We ran mTASK on monoclinic FrRb₂I₂Br (Cm) and found that its calculated electronic band gap is 7.83 eV.

We ran LDA on trigonal ZrSn₂S₃Se₃ (P3m1) and found that its average volume per atom is 23.0 A^3/atom.

When orthorhombic YSi (Cmcm) (keeping the LuSi lattice) is calculated with PET-MAD-S 1.6 (machine-learned potential) (remark: without LO-TO splitting), the highest-frequency Γ mode without LO–TO splitting is 375 cm^-1.

We ran PBEsol on tetragonal Ti₂Mo₂GeSi (P4mm) (remark: without LO-TO splitting) and found that its highest-frequency Γ mode without LO–TO splitting is 386 cm^-1.

We ran GAM on rhombohedral ScCoH₆ (R3̄m) and found that its C33 is 118.5 GPa, its C44 is 19.45 GPa, its Poisson's ratio (Voigt–Reuss–Hill average) is 0.297, its longitudinal sound velocity vl (polycrystalline) is 5.971 km s⁻¹, its vt (polycrystal) is 3.207 km s⁻¹ and its Debye temperature (elastic) is 565.7 K.

We ran PBEsol on Ag2GaBSe2S2 (C2) and found that its average volume per atom is 19.7 A^3/atom.

When Mo2N (P63/mmc) is calculated with LDA, the electronic DOS in a window of about ±0.2 eV centered on the Fermi energy is 0.837 states/eV per atom.

When cubic SrCa₃Cl₈ (Pm3̄m) is calculated with PET-OMat-S (machine-learned potential), the shear modulus (VRH average) is 11.75 GPa, the E_VRH is 31.91 GPa, the highest phonon frequency at q = 0 for the cell used in the calculation is 219.3 cm^-1, the Poisson's ratio (Voigt–Reuss–Hill average) is 0.358, the longitudinal sound velocity vl (polycrystalline) is 4.543 km s⁻¹ and the vt (polycrystal) is 2.139 km s⁻¹.

We ran HSE06 on 2H-YCuO2 (P63/mmc) (at 10 GPa) and found that its calculated Eg (direct) is 4.224 eV.

We ran r2SCAN on trigonal Mg₃Mn₃Se₄Te₂ (P3m1) (biaxially strained by +3% in the (0001) plane) (remark: not the ground state) and found that its maximum spin magnetic moment on a single atom is 4.555 μB, its ΔE vs. the undeformed cell is 12.17 meV per atom and its mean in-plane normal stress in the tension-positive convention is 2.261 GPa.

When tetragonal Na₃Hg₂In₃Te₈ (P4̄) (at p = 1.5 GPa) is calculated with HSE06, the average volume per atom is 35.8 A^3/atom.

We ran PBEsol on monoclinic ZrHf₂TaN₄ (P2/m) and found that its average volume per atom is 11.2 A^3/atom.

We ran LDA on orthorhombic V₅Ag (Cmmm) and found that its electronic DOS in a window of about ±0.2 eV centered on the Fermi energy is 0.966 states/eV per atom.

We ran r2SCAN on orthorhombic CsAuCdSe₂ (Cmme) and found that its length of lattice vector a is 6.778 angstrom, its unit-cell parameter b is 14.41 angstrom, its unit-cell parameter c is 6.439 angstrom, its ρ_calc is 6.338 g/cm³, its mean nearest-neighbour distance is 2.747 angstrom and its average distance from Au to its 2 nearest neighbors is 2.436 angstrom.

We ran LDA on rhombohedral SrIrZn₂ (R3m) (remark: doubtful: it includes the strain energy of another functional's geometry) and found that its heat of formation is -0.25 eV per atom.

When Ba4GeS5 (I4) is calculated with PBEsol (remark: without LO-TO splitting), the highest-frequency Γ mode without LO–TO splitting is 284 cm^-1.

We ran MACE-MPA-0 (machine-learned potential) on orthorhombic V₂B₃ (Cmcm) (biaxially strained by -2% in the (001) plane) and found that its lowest zone-center optical phonon frequency (negative if imaginary) is 184.4 cm^-1.

When rhombohedral ZnInAsS (R3m) is calculated with HSE06, the calculated electronic band gap is 0.91 eV.

When orthorhombic Ti₄ZnCoN₂ (Amm2) is calculated with HISS, the calculated electronic band gap is 0.00 eV.

We ran PET-OMAD-S (machine-learned potential) on trigonal Be₃Cd₃S₅Se (P3m1) (remark: without LO-TO splitting) and found that its highest-frequency Γ mode without LO–TO splitting is 603 cm^-1.

When orthorhombic SrCaPt₂Ge₂Si₄ (Amm2) is calculated with r2SCAN-L, the electronic DOS in a window of about ±0.4 eV centered on the Fermi energy is 0.313 states/eV per atom.

When monoclinic Mg₂CdZnTe₄ (Cm) (ε_[010] = -0.75%, uniaxial) is calculated with r2SCAN, the lowest zone-center optical phonon frequency (negative if imaginary) is 35.52 cm^-1, the direction-averaged optical dielectric constant is 6.120 and the n_avg (long-wavelength limit, mean over directions) is 2.474.

When orthorhombic Al₄GaAs₅ (Imm2) is calculated with HSE06, the calculated Eg (direct) is 2.168 eV.

When Na2Cd2SSe2 (C2/m) is calculated with r2SCAN, the average nearest-neighbor distance at the 2-coordinate Na site is 2.847 angstrom.